First-principles data

## Ruddlesden–Popper Ba3Zr2O7
DFT (r2SCAN) results
density: 6.08 g/cm³
energy above competing phases: -1 meV/atom
cohesive energy: 6.59 eV/atom

## Ca3SnF2 (Cmcm)
DFT (r2SCAN) results
density: 3.35 g/cm³
energy above competing phases: 8 meV/atom
cohesive energy: 4.38 eV/atom

## tetragonal Sr2NiMoO6
r²SCAN+U results
density: 5.80 g/cm³
energy above competing phases: -21 meV/atom

## Er2Ni3B6 (Cmmm)
DFT (r2SCAN) results
density: 8.47 g/cm³
energy above competing phases: -13 meV/atom
states at Fermi level: 0.33 per eV per atom

## Co4Ni3 (R3)
r²SCAN+rVV10 results
density: 9.30 g/cm³
energy above competing phases: 27 meV/atom
cohesive energy: 4.95 eV/atom
states at Fermi level: 0.74 per eV per atom

## Ti3Ru (Fm-3m)
DFT (r2SCAN) results
density: 6.46 g/cm³
energy above competing phases: 76 meV/atom
cohesive energy: 5.44 eV/atom
states at Fermi level: 0.64 per eV per atom

## Ni5Al6 (Immm)
DFT (r2SCAN) results
density: 5.50 g/cm³
energy above competing phases: 24 meV/atom
cohesive energy: 4.71 eV/atom
states at Fermi level: 0.41 per eV per atom

## Cu2Sb-type Mn2Sb
DFT (r2SCAN) results
density: 6.80 g/cm³
energy above competing phases: -2 meV/atom
cohesive energy: 3.17 eV/atom
states at Fermi level: 0.53 per eV per atom
observed: density 7 g/cm³

## Cs3Ni2F7 (I4/mmm)
r²SCAN+U results
density: 5.31 g/cm³
energy above competing phases: 28 meV/atom

## monoclinic Cu2GeS3
DFT (r2SCAN) results
density: 4.48 g/cm³
energy above competing phases: 9 meV/atom
cohesive energy: 3.83 eV/atom
observed: density 4.36 g/cm³

## Nb11W5 (Pm-3m)
DFT (r2SCAN) results
density: 11.70 g/cm³
energy above competing phases: 18 meV/atom
cohesive energy: 6.93 eV/atom
states at Fermi level: 1.00 per eV per atom

## Sc5Se2 (C2/c)
DFT (r2SCAN) results
density: 4.12 g/cm³
energy above competing phases: 78 meV/atom
cohesive energy: 4.56 eV/atom
states at Fermi level: 0.94 per eV per atom